Simulation summary

When the gas-phase reaction ZnMe(OEt) → ZnHMe + MeCHO is calculated with r2SCAN-D4//PBE0-D3(BJ) (remark: not checked against measurements), the one-step activation enthalpy at 298 K is 128.3 kJ/mol.
We ran r2SCAN-D4//ωB97X-D3(BJ) on the gas-phase reaction CoCp(CO) + HOSiH2OSiH2OH → CoH(OSiH2OSiH2OH)Cp(CO) (second reactant: a molecular model of a pair of neighbouring silanols; surface modeled: silica) (remark: not checked against measurements; a proton relay through the neighboring OH wasn't searched, and can be far lower) and found that its ΔH‡ (298 K, triplet path, vs. separated reactants) is 79.7 kJ/mol.
When the gas-phase reaction SiHCl3 → SiCl2 + HCl is calculated with r2SCAN-D4//PBE0-D3(BJ) (remark: not checked against measurements), the one-step activation enthalpy at 298 K is 266.7 kJ/mol.
When the gas-phase reaction AlH2(OiPr) → AlH + iPrOH is calculated with PBE0-D3(BJ) (remark: not checked against measurements), the one-step activation enthalpy at 298 K is 280.2 kJ/mol and the activation entropy ΔS‡ at T = 298 K and p = 1 bar for a single step is 7 J/(mol K).